Calculated properties

| Formula | Space group | System | Method | Remark | Result | experiment |
|---|---|---|---|---|---|---|
| In₂Ag₉Au | P4/mmm | Pt substituting for Ag (site 3 of 4), 11.1% Pt | GGA-PBEsol | - | unit-cell edge length c 12.18 angstrom; doped-site bond distance d_avg, averaged over the 12 nearest neighbours 2.883 angstrom; relative change in volume per atom -1.455 % | - |
| BiSbSTe₂ | R3m | As substituting for Te (next to 3 Bi and 3 S), under +1% of biaxial strain in the (0001) plane, 1 in 14 | PBE+D3(BJ) | doubtful: the k-mesh, or the interpolation on it, may be too coarse | unit-cell edge length c 28.60 angstrom; doped-site bond distance d_avg, averaged over the 6 nearest neighbours 3.092 angstrom; relative change in volume per atom -0.927 % | - |
| macedonite (lead titanate) | - | - | GGA-PBEsol | doubtful | unit-cell edge length c 4.191 angstrom | a = 3.903, c = 4.154 Å (tetragonal perovskite, 293 K) |
| Hf (hafnium) | P6/mmm | - | GGA-PBEsol | - | unit-cell edge length c 3.063 angstrom; density ρ 13.91 g/cm3; mean separation ⟨d⟩ between hafnium and its 11 closest neighbors 3.122 angstrom | Hf (hcp (A3 type), P63/mmc): density 13.3 g/cm³ (293 K, X-ray density) |